AlIn6Sb7 [R3m], -2% uniaxial strain along [0001]; r2SCAN; a: 4.622 Å; lattice constant c: 77.22 Å; density ρ: 5.469 g/cm3; avg. NN distance rNN: 2.784 Å; smallest first-neighbour distance of indium: 2.806 Å; first-shell In bond distance (max.): 2.823 Å
VBaS3 [Cmc21]; HSE03; magnetic moment per atom: 0.20 Bohr magnetons per atom
Ti2N2S [Cmc21], -2% uniaxial strain along [001]; evGW0@PBEsol (remark: doubtful: the step to a band edge, which was taken from another method's bands, may not hold here); theoretical band gap: 3.03 eV
RbBrI6 [R-3m], on the lattice of KBrI6; PBEsol; avg. NN distance rNN: 2.912 Å; ⟨dNN⟩ (Rb site, 6-fold coordination): 3.549 Å
HfCu2Rb2Te4 [C2/m]; MS-B86bl (remark: doubtful: it includes the strain energy of another functional's geometry); formation energy: -0.70 eV per atom
Re2U [P63/mmc], +3% uniaxial strain along [0001], other dimensions held; PBEsol (remark: doubtful); strain energy Es: 16.08 meV/atom
CsVCl3 [P63/mmc], +0.5% biaxial strain in the (0001) plane; HSE06 (remark: doubtful: the run may have ended in a false, metastable or unconverged electronic or spin state); largest local magnetic moment (spin contribution): 2.093 Bohr magnetons [measured: unstrained CsVCl3 (CsNiCl3 type, P63/mmc): ordered moment 1.97 μB (for V)]
C3H9ClSi [P21/m]; r2SCAN; effective mass of electrons: 0.54 m_e